Simulation summary

When TiN [Fm-3m] (pure shear stress on the (111) plane in the [-1-12] direction) is calculated with r2SCAN, the lowest vibrational frequency of a small supercell strained 14% in shear (rigid translations removed, imaginary shown as negative) is 1.70 THz.

We ran ωB97X-D3(BJ) on gaseous AlCl2(OSiH3)⁻ (doublet, anion of: dichloro(siloxo)aluminium) and found that its Al–Cl distance (center to ligand) is 2.198 Å, its Al–O distance is 1.749 Å, its Cl–Al–Cl interatomic angle is 108 °, its Cl-Al-O bond angle (min.) is 106 ° and its largest angle subtended at Al by Cl and O is 108 °.

We ran RPBE on diffusion of the Pd_{Ni}-V_{Ni} complex in MnP-type NiSi (path: the lowest for long-range travel) (remark: a rival form or path lies close; not checked against measurements) and found that its lowest principal value of the elastic dipole difference, saddle point minus orientation-averaged ground state (positive = expansive) is 1.8 eV, its middle eigenvalue of ΔP = P_saddle − ⟨P_ground state⟩, with ⟨ ⟩ the average over orientations (positive for lattice expansion) is 5.6 eV and its largest principal value of the saddle-point elastic dipole tensor relative to the orientationally averaged ground-state dipole tensor (positive for lattice expansion) is 7.5 eV.

We ran harmonic transition-state theory on rev-vdW-DF2 on WI₂(a) → WI(a) + I(a) on the W(110) facet (remark: this method missed its lab check on barriers; a bond is so stretched that an adsorbate may be little more than its pieces; the path may not begin at the reactant's pose) and found that its log₁₀ of the forward rate constant k_f (s⁻¹) at 200 °C is 7.9, its log₁₀ of the forward rate constant k_f (s⁻¹) at 300 °C is 8.7 and its log₁₀ of the forward rate constant k_f (s⁻¹) at 400 °C is 9.2.